Simulation summary

Formula & Space group & System & Method & Remark & Result \\
\hline
zirconium-doped wurtzite Al₀.₇₅Sc₀.₂₅N (6.25% of the cation sites) with 2.08% compensating cation vacancies & - & (0001) film, in-plane biaxial strain +3%, a single quasi-random Al₃₂Sc₁₂Zr₃N₄₈ configuration & LDA & not checked against measurements & lattice constant a 3.358 Å; c 4.617 Å \\
bare Ru(0001) & - & reaction Si(nPr)(OMe)3 → C6H15O3Si* + H* (by C-H scission; Si(nPr)(OMe)3 = trimethoxy(propyl)silane), 1.01 nm² cell & r²SCAN+rVV10 & not checked against measurements & reaction energy to the adsorbed products relative to the separated reactants (annealed surface) -2.33 eV \\
amorphous LaAlO3 & - & reaction La-O + NH3 → La-NH2 + H-O of one molecule with one La-O bond, at one 2.33 Å bond picked as typical, with the attacked La bonded to 7 O, and the leaving O to 1 Al and 2 La at angles of 98° and 131° to the bond & r²SCAN+rVV10 & a learned potential made the glass & theoretical Eg(Γ) before the molecule arrives 4.15 eV; theoretical Eg (supercell, Γ, pre-reaction complex) 4.27 eV; theoretical transition-state band gap at Γ 4.26 eV; theoretical cell bandgap at the Γ point after the reaction 4.18 eV \\
the reaction HBr* → Br* + H* on Si-terminated tetragonal WSi2(112) & - & - & harmonic transition-state theory on rev-vdW-DF2 & this method missed its lab check on barriers & decadic logarithm of the forward rate coefficient in s⁻¹ at 200 °C 12.3; decadic logarithm of the forward rate coefficient in s⁻¹ at 300 °C 12.2; decadic logarithm of the forward rate coefficient in s⁻¹ at 400 °C 12.2; log10 of the reverse reaction rate per site in s⁻¹ at unit coverages and 300 °C -3.1; reactive sticking coefficient at 300 °C (log10) -0.2 \\
oxidation reaction between H₂O₂(aq) and the germanium-silicon bond of Ge(OSiH₃)₃-SiH₃ (cluster representation of SiGe with its native oxide on top) & - & 3 additional explicit water molecules, 1 M etchant, stepwise oxidation & ωB97M-V/SMD//B3LYP-D4 & this method missed its lab check & electronic energy of the pre-reaction complex with respect to the separated reactants -38.2 kJ mol⁻¹; ΔEel(separated reactants → TS1, Si–O formation + H transfer) -0.7 kJ mol⁻¹; electronic energy of the first intermediate relative to the separated reactants (with the bond whole) -2.2 kJ/mol; electronic energy change from the isolated reactants to transition state 2 (Ge-Si bond dissociation) 17.9 kJ mol⁻¹; electronic energy of the second intermediate relative to the separated reactants (with the bond broken and nothing in its place) -59.7 kJ/mol; electronic energy of the third transition state relative to the separated reactants (Ge-O forms, O-O breaks and H transfer) 0.6 kJ/mol \\
zincblende AsGa & F-43m & B substitutional on Ga neighboring a H interstitial defect (B_Ga–Hᵢ), energetically preferred configuration in each charge state & r2SCAN & - & ΔV_rel (q = +1, EF = EV) -8.3 Å³; relaxation volume in charge state +1 with the Fermi level at the conduction band minimum 9.5 Å³; biaxial strain coefficient of the defect formation energy ((001) plane, tensile positive), lowest value over all orientations, charge state +1, Fermi energy at the valence-band edge 22 meV/%; (dE_f/dε_∥)_max over orientations, (001) biaxial strain, tension positive, q = +1, EF = E_VBM 53 meV/%; rate of change of the formation energy with uniaxial-stress tensile strain along [110], q = +1, Fermi energy at the valence band edge, lowest value over orientations -12 meV/%; max. dE_f/dε over orientations (uniaxial stress ∥ [110], tensile ε > 0, q = +1, EF = E_VBM) 36 meV/% \\
SiO2 & P3121 & α-quartz structure, in uniaxial strain normal to (0001), lateral lattice held & r2SCAN & - & lowest vibrational frequency of a small supercell strained 39% in tension (rigid translations removed, imaginary shown as negative) 3.16 THz \\
a 3-atom Sn cluster on bare α-Al2O3(0001) & - & lowest form found, unreacted with the surface & rev-vdW-DF2 & the same calculation in r2SCAN+rVV10 missed its lab check; the program warned about an electronic state & energy released per atom on forming the adsorbed cluster from free gas-phase atoms (positive if exothermic) 2.86 eV \\